Simulation summary

PBEsol on rescaled r2SCAN geometries gives P trapped at a vacancy of Al in Mo3Al (Pm-3n) (remark: not checked against measurements) a log10 of the vacancies per host atom needed to trap half of the P (100 °C) of -109.1, a log10 of the vacancies per host atom needed to trap half of the P (400 °C) of -60.5 and a log10 of the vacancies per host atom needed to trap half of the P (800 °C) of -38.0.

harmonic transition-state theory on r2SCAN+rVV10//rev-vdW-DF2 gives the reaction Si3H8* → SiH3SiH2SiH2* + H* on Co/Si-terminated CoSi(100) precovered with 1.9 (Cp) per nm² (1.56 nm² cell) (remark: the same calculation in rev-vdW-DF2 missed its lab check on clean surfaces' barriers; the slab's lower magnetic state isn't used) a log10 of the reaction probability per collision from the gas (300 °C, if the layer doesn't block it) of 0.0.

HSE06 on r2SCAN geometries gives a Zn atom (bonded to 4 O; 3.39 Å from the defect) at an O vacancy holding one H (charge +1; as H on metal; the missing O was bonded to 4 Zn; nearest metals Zn at 1.9 Å, Zn at 2.0 Å, Zn at 2.0 Å, Zn at 2.6 Å and In at 3.0 Å) in In-Zn-O in the amorphous phase (In:Zn at. ratio 1:5) (remark: such values missed their lab check; a learned potential made the glass) a quadrupole coupling C_Q of ⁶⁷Zn of 19.3 MHz.

r2SCAN+rVV10 with HSE06 band edges gives substitutional Er on the Sb site in orthorhombic antimony trisulfide (Wyckoff 4c, CN = 5 (S), d_avg = 2.70 Å) (remark: a lower state may be missing; the carriers may be the host's own; 4f levels left out) a transition level above valence band (+2/0) of 0.37 eV, a transition level below conduction band (+2/0) of 1.45 eV, a transition level above valence band (0/-2) of 1.44 eV and a transition level below conduction band (0/-2) of 0.38 eV.

RPBE//rev-vdW-DF2 gives Al(C2H5)2Cl on the Al-terminated (110) surface of D0₂₃ ZrAl3 (remark: the same calculation in rev-vdW-DF2 missed its lab check; some starts fell apart, so it may be short-lived) an adsorption energy (negative if bound) of -0.49 eV and a formation energy (against Al(s), CH4(g), HCl(g) and H2(g)) of 1.65 eV.

harmonic transition-state theory on r2SCAN+rVV10//rev-vdW-DF2 predicts that the reaction RhCl(CO)2* → Rh(CO)2* + Cl* on Si-terminated MnP-type RhSi(011) (axes b < a < c) precovered with 7.6 CH3 per nm² (simulation cell of 1.58 nm² in the surface plane) (remark: the same calculation in rev-vdW-DF2 missed its lab check on clean surfaces' barriers; the barrier may be too high, as the path starts above the reactants' lowest state; the layer rearranges into a higher form than its reference, and a lower one may exist; the search may have missed a lower arrangement of the layer; may be too fast, as any rise to the separated fragments isn't counted) has a log10 of the reaction probability per collision from the gas (300 °C, if the layer doesn't block it) of 0.0.

r2SCAN predicts that C on As's site next to C on As's site in CuAu-I ordered InGaAs2 (P-4m2) (In and Ga in alternate (001) planes (the real alloy is mostly random), charge +2, C1 symmetry, atom: one of the defect's two C, with 1 C and 1 Ga as neighbours) has an on-site force constant (stiffest axis, with all other atoms held) of 79.8 eV/Å², an on-site force constant (middle axis, with all other atoms held) of 3.00 eV/Å² and an on-site force constant (softest axis, with all other atoms held) of 1.87 eV/Å².

PBEsol on HSE06 geometries gives an Y–Ca defect pair (Y_{Al}–Ca_{Al}) in wurtzite aluminum nitride (charge +1, spin 1, about Cs symmetry, nucleus: Y with 5 N at 2.13 to 2.96 Å, part of the defect, 4.67 Å from the atom with the most spin) (remark: the isotropic part lacks core polarization) an isotropic ⁸⁹Y hyperfine coupling a of 0.95 MHz and an axial ⁸⁹Y hyperfine coupling b (A∥ = a + 2b) of -1.05 MHz.

transition-state theory on r2SCAN+rVV10 gives the reaction Si-H + H2S → Si-SH + H2 of one molecule with one Si-H bond in hydrogenated amorphous silicon, with 10% H (modelled as H12Si108) (at one 1.5 Å bond picked for a low transition state, with the attacked Si bonded to 1 H and 3 Si, and the leaving H to 1 Si) (remark: not checked against measurements; a learned potential made the glass; other bonds change too; some cells of the glass have a lower form; may be several orders of magnitude too high; the highest of 3 saddles; a higher saddle may lie on the way; the gap nearly closes, so one determinant may be unreliable; no tunnelling or back reaction) a log10 of the rate per bond in s⁻¹ (in equilibrium with the gas at 1 bar, 25 °C) of -7.3.

r2SCAN on rescaled PBEsol geometries predicts that a freestanding 1.1-nm-thick (110)-oriented thin film of cubic cobalt (Fm-3m, cubic) (at 300 K, for charge transport in the [001] direction in a slab of 9 atomic planes) (remark: not checked against measurements; a lower magnetic state may have been missed) has a ballistic conductance per width of 16.7 G₀/nm, a ballistic conductance per cross-sectional area of 1.16 ×10¹⁵ S/m², a ratio to the bulk's ballistic conductance per area of 0.920, a ratio to the bulk's conductivity (at the same constant relaxation time) of 0.751 and a share of the ballistic conductance in the majority spin channel of 42 %.

RPBE//r2SCAN+rVV10 gives the ligand transfer O* + BF3 → O-BF2* + F*, which hands F to a top Al atom (originally bonded to 3 O) on bare (0001) surface of α-Al2O3 (lateral cell area of 1.37 nm²) (remark: not checked against measurements; other bonds change too) a reaction energy (from the separated reactants to the product) of -1.72 eV.

binary-encounter-Bethe (BEB) theory on G0W0 levels//ωB97X-D3(BJ) predicts that gaseous InOF (name: fluorooxoindium) (remark: not checked against measurements) has an electron-impact ionization rate coefficient (Maxwellian electrons, kT = 2 eV) of 1.7e-16 m³/s, an electron-impact ionization rate coefficient (Maxwellian electrons, kT = 3 eV) of 1.3e-15 m³/s, an electron-impact ionization rate coefficient (Maxwellian electrons, kT = 5 eV) of 8.5e-15 m³/s and an electron-impact ionization rate coefficient (Maxwellian electrons, kT = 10 eV) of 4.4e-14 m³/s.

ωB97M-V/SMD//B3LYP-D4 predicts that the aqueous cleavage of the Si-C bond of Si(OSiH3)2(OH)-CH3 (a cluster model of a low-k organosilicate) by two HF (3 further explicit waters, etchant at 1 mol/L, its parts already together, associative path) (remark: this method missed its lab check; the change with temperature is unreliable) has a Gibbs energy barrier at 80 °C (largest rise from the reactants or any minimum reached first) of 187.9 kJ/mol and a log10 of the Eyring rate per bond in s⁻¹ (80 °C, 1 mol/L of preassociated etchant) of -14.9.

RPBE//r2SCAN+rVV10 predicts that the reaction C2H4(g) → C2H4* (addition to dangling bonds; one C atom bonds to the bare site) at a bare C atom on otherwise H-covered diamond(110) (a neighbouring C bears H, 1.07 nm² cell) (remark: not checked against measurements) has an adsorption energy before reaction (negative if bound) of 0.14 eV and a reaction energy (from the separated reactants to the product) of 0.87 eV.

r2SCAN+rVV10 on r2SCAN geometries gives an extra Sr atom in amorphous AlN (charge 0, mean over cells' lowest sites) (remark: not checked against measurements; a learned potential made the glass; the glass settled further in some cells) a solution energy (against bulk Sr) of 0.86 eV and a solution energy (against a free Sr atom) of -1.12 eV.

r2SCAN gives an O atom (bonded to 2 Ga and 1 Zn; 3.20 Å from the defect) at an O vacancy with one H 2.1 Å away (charge -1; as H on metal; the missing O was bonded to 1 Ga and 2 Zn; the metals nearest to the vacant site are Zn at 1.4 Å, Ga at 1.6 Å, Zn at 2.8 Å, Zn at 3.4 Å and Zn at 3.6 Å) in InGaZnO4 in the amorphous phase (remark: not checked against measurements; a learned potential made the glass; metals trap two of the electrons, and in HSE06 such forms are almost never as stable as charge +1; without the cell's charged background, about 0.2 eV higher per unit of positive charge; with the core hole its sign may differ) an initial-state O 1s binding-energy shift (relative to its element's mean in the defect-free film) of 0.16 eV and an initial-state O 1s binding-energy shift (relative to the same atom without the defect) of 0.07 eV.

r2SCAN+rVV10 predicts that B_1 on Al(111) (remark: this method missed its lab check on barriers; the adatom is metastable, as it's lower once it enters or rearranges the surface; it may sink or react before it hops) has a hopping diffusion barrier in the easiest direction of 0.346 eV.

r2SCAN+rVV10 predicts that (001)-oriented polar orthorhombic Hf0.5Zr0.5O2 (space group Pca2_1) between short-circuited (110)-oriented tungsten electrodes (8 cation planes thick, ordered alloy, bcc W strained to fit the film, abrupt single-domain model, polarization counted from cubic fluorite, with V in place of all the outermost cations and 1/2 O added for each outermost cation at its top interface, polarized toward the top interface) (remark: not checked against measurements) has an out-of-plane zero-field polarization of the structure in the film's middle (counted from cubic fluorite) of 62.0 μC/cm², an out-of-plane strain in the film's middle (relative to the bulk at the same in-plane lattice) of -0.4 % and a mean out-of-plane polar cation-anion offset in the bulk of 0.29 Å.

LAK on r2SCAN geometries predicts that antimony-doped Zn2SnO4 (P4122) (Sb on 6.25% of Sn sites, 7.7 × 10²⁰ Sb atoms per cm³) (periodic dopants in charge state q = 0, undoped lattice parameters from r2SCAN, w/o SOC) (remark: the same calculation in HSE06 missed its lab check) has a Fermi level above the valence band edge of 3.145 eV, a rise of the absorption edge of 0.874 eV, an optical effective mass of the electrons of 0.400 m_e and a unscreened plasma energy of 1.63 eV.

G0W0@ωB97X-D3(BJ)//ωB97X-D3(BJ) gives gaseous Ru(OMe) (name: methoxoruthenium) (remark: not checked against measurements) a binding energy of occupied level 7 (counted from the highest, with levels of like energy grouped) of 9.5 eV, a binding energy of occupied level 8 (counted from the highest, with levels of like energy grouped) of 9.6 eV, a binding energy of occupied level 9 (counted from the highest, with levels of like energy grouped) of 9.9 eV, a binding energy of occupied level 10 (counted from the highest, with levels of like energy grouped) of 10.9 eV, a binding energy of occupied level 11 (counted from the highest, with levels of like energy grouped) of 14.0 eV and a binding energy of occupied level 12 (counted from the highest, with levels of like energy grouped) of 14.7 eV.

HSE06 on r2SCAN+rVV10 geometries gives layered hexagonal (held flat) Al0.75Sc0.25N with O on 6.25% of anion sites and compensating vacancies on 2.08% of cation sites (in-plane lattice fixed to that of wurtzite (0001) at +2% biaxial strain, one Al35Sc12N45O3 special quasirandom structure) (remark: not checked against measurements) a highest filled level relative to the wurtzite film's (aligned at the anions) of 1.04 eV and a lowest empty level relative to the wurtzite film's (aligned at the anions) of -0.29 eV.

rev-vdW-DF2 predicts that subsurface oxygen occupying an interstitial position in Ti(0001) (1.9 O nm⁻², minimum-energy site for 2.15 Å ≤ depth ≤ 4.3 Å) (remark: this method missed its lab check on pure metals; magnetic, but relaxed without spin) has an absorption energy (O taken from gaseous H2O minus H2, negative if exothermic) of -3.63 eV and an energy relative to O on the surface of 0.04 eV.

r2SCAN+rVV10 predicts that aminated m-HfO2(001) (3.8 bridging NH2, 3.8 bridging OH per nm²) with adsorbed C2H4 (non-dissociative adsorption, θ = 0.95 nm⁻²) (remark: the surface is metastable, as it has a lower form) has a net Bader charge on the adsorbate of 0.00 e and a vacuum level shift on adsorption of -0.03 eV.

r2SCAN+rVV10//rev-vdW-DF2 predicts that adsorbed Al(CH3) on Al/Cu-terminated θ-CuAl2(101) (simulation cell of 1.41 nm² in the surface plane) (remark: not checked against measurements) has a mean formation energy per adsorbate (10.7 per nm², against Al(s), CH4(g) and H2(g)) of 0.43 eV.

ωB97M-V/SMD//B3LYP-D4 gives the cleavage of the Si–N bond of the silicon nitride cluster model Si(NH2)2(OH)-NHSiH3 by H3PO4 in aqueous solution (no additional explicit H2O molecules, 1 mol/L etchant, associative route) (remark: this method missed its lab check; the change with temperature is unreliable; probably overstates the barrier, as another protonated group would leave first; ωB97M-V's Si-N barriers are far below those from measured etch rates) a Gibbs energy barrier at 80 °C (largest rise from the reactants or any minimum reached first) of 41.2 kJ/mol, a log10 of the Eyring rate per bond in s⁻¹ (80 °C, 1 mol/L of etchant) of 6.8, a Gibbs energy barrier at 160 °C (largest rise from the reactants or any minimum reached first) of 42.2 kJ/mol and a log10 of the Eyring rate per bond in s⁻¹ (160 °C, 1 mol/L of etchant) of 7.9.

PBEsol ΔSCF on r2SCAN+rVV10 geometries gives a C atom (in C4F6; bonded to 2 C and F) of reacted hexafluorobutadiene (inserted into a surface Ge-Si bond) on Si0.5Ge0.5(100) with all dimers as OH–Si–Ge–H, alternating in orientation along the row (surface concentration Γ = 0.82 nm⁻²) (remark: not checked against measurements; one random arrangement of the alloy; other products may be lower; less sure, as electrons probably drifted into a level that the hole pulls down) a core-level C 1s binding-energy shift (relative to C bonded to 2 C and F in gaseous C4F6) of -2.05 eV.

r2SCAN predicts that an O atom (bonded to 3 Ga; 2.35 Å from the defect) at an O vacancy (charge +2; the missing O was bonded to 2 Ga and 1 Zn; nearest metals Ga at 2.0 Å, Zn at 2.1 Å, Zn at 2.7 Å, Ga at 3.2 Å and Ga at 3.2 Å) in non-crystalline In–Ga–Zn oxide with [In]:[Ga]:[Zn] = 2:3:1 (remark: not checked against measurements; a learned potential made the glass; includes a lasting rearrangement of the glass; without the cell's charged background, about 0.2 eV higher per unit of positive charge; with the core hole its sign may differ) has an initial-state O 1s binding-energy shift (relative to its element's mean in the defect-free film) of 1.17 eV and an initial-state O 1s binding-energy shift (relative to the same atom without the defect) of 0.43 eV.

TASK predicts that V_O–2F complex near the interface of a-HfO2 on a-SiO2 (2.0 Å into the a-HfO2 from interface 1) (remark: one site in one model; one charge is only metastable; the glass itself may hold the carrier; the same calculation in HSE06 missed its lab check) has a transition level above valence band of amorphous HfO2 (+1/0) of -0.34 eV.

r2SCAN on HSE06 geometries gives a Si–Al defect pair (Si_{Hf}–Al_{Zr}) in HZO (Pc, monoclinic) (polar orthorhombic phase, Hf and Zr in alternate (001) planes, charge 0, spin 1/2, about C1 symmetry, nucleus: Si with 6 O at 1.74 to 1.86 Å, part of the defect, 1.79 Å from the atom with the most spin) (remark: a lower, rearranged state exists) a net spin on the atom (in its Voronoi cell) of -0.013 electrons.

PBEsol on HSE06 geometries predicts that a Ti–Si defect pair (Ti_{Ga}–Si_{Ga}) in β-gallium oxide (C2/m, monoclinic) (charge +1, spin 1/2, on the Ga site with 4 O at a mean 1.84 Å and the Ga site with 6 O at a mean 2.00 Å, about Cs symmetry, nucleus: Ga with 4 O at 1.82 to 1.86 Å, 3.3 Å from the atom with the most spin, mean of 2 alike) has a quadrupole coupling eQVzz/h of ⁶⁹Ga of 13.2 MHz and a net spin on the atom (in its Voronoi cell) of 0.003 electrons.

HSE06 predicts that Cu on Cd's site in Mg3CdTe4 (P-43m) (an ordered alloy) has a distance from the Cu atom to its nearest neighbour, Te (charge +1) of 2.57 Å, a displacement of the Cu atom from the lattice site (charge +1) of 0.12 Å, a distance from the Cu atom to its nearest neighbour, Te (charge 0) of 2.63 Å, a displacement of the Cu atom from the lattice site (charge 0) of 0.01 Å, a distance from the Cu atom to its nearest neighbour, Te (charge -1) of 2.64 Å and a displacement of the Cu atom from the lattice site (charge -1) of 0.01 Å.

HSE06 + a hydrogenic model with r2SCAN's band mass predicts that interstitial Na in Ga3AlP4 (P-43m) (an ordered alloy) (remark: a lower state may be missing; this method missed its lab check) has a transition level above valence band (+1/0) of 2.25 eV and a transition level below conduction band (+1/0) of 0.04 eV.